Computed values

| Crystal | Symmetry | Case | Functional | Remark | Result |
|---|---|---|---|---|---|
| Ti2CN (10-10) | R-3m, rhombohedral | 5.2 Å film | r2SCAN+rVV10 | - | mean density of states in a window of roughly ±0.2 eV centred on EF 0.593 states/eV per atom |
| ordered NiGa0.5Al0.5 (110) | Fm-3m, cubic | 4.1 Å film | PBEsol | - | mean density of states in a window of roughly ±0.2 eV centred on EF 0.754 states/eV per atom |
| L12 ZnPt3 | - | - | LDA | - | mean density of states in a window of roughly ±0.2 eV centred on EF 0.968 states/eV per atom; average Fermi velocity 3.830 10⁵ m/s |
| WVS3Te | Pmn2_1, orthorhombic | sheet, 1 layer | PBE+D3(BJ) | - | mean density of states in a window of roughly ±0.2 eV centred on EF 0.597 states/eV per atom |
| RhCo | P-6m2 | (11-20) surface, 6.5 Å film | PBE | - | mean density of states in a window of roughly ±0.2 eV centred on EF 1.332 states/eV per atom; spin polarization around the Fermi energy -38.34 %; highest spin moment of any atom 2.071 μB |
| rock-salt HfN | - | - | optB88-vdW | - | mean density of states in a window of roughly ±0.2 eV centred on EF 0.309 states/eV per atom; average Fermi velocity 10.85 10⁵ m/s |
| TiMoN2 (10-10) | P-3m1, trigonal | 12.3 Å film | r2SCAN+SOC | - | mean density of states in a window of roughly ±0.2 eV centred on EF 0.351 states/eV per atom |
| hcp Ti (11-20) | - | 8.7 Å film | PBEsol | doubtful | mean density of states in a window of roughly ±0.2 eV centred on EF 1.060 states/eV per atom |
| YCo2Ge2 (100) | I4/mmm, tetragonal | 7.8 Å film | r2SCAN+rVV10 | - | mean density of states in a window of roughly ±0.2 eV centred on EF 0.767 states/eV per atom |
| ZrAlN2 (10-10) | P-3m1, trigonal | 7.8 Å film | BLYP | - | mean density of states in a window of roughly ±0.2 eV centred on EF 0.283 states/eV per atom |
| PtPdGeSi | P21/m | (010) surface, 5.4 Å film | LDA | - | mean density of states in a window of roughly ±0.2 eV centred on EF 0.452 states/eV per atom |
| MnFePtCo (110) | P4mm, tetragonal | 8.0 Å film | PBEsol | - | mean density of states in a window of roughly ±0.2 eV centred on EF 0.913 states/eV per atom; spin polarization around the Fermi energy -34.62 %; highest spin moment of any atom 3.712 μB |